elementary step CH3F* + * → CH3* + F* on Mo(110); RPBE//rev-vdW-DF2 (remark: not checked against measurements); reaction energy (each species adsorbed separately) -1.89 eV
reaction SiOC(CH3)(CHC(CH3)(O))* → acac* + Si* on Ni/Si-terminated NiSi(010) (axes b < a < c), acac: acetylacetonate; r2SCAN+rVV10//rev-vdW-DF2 (remark: not checked against measurements); reaction energy (each species adsorbed separately) -0.70 eV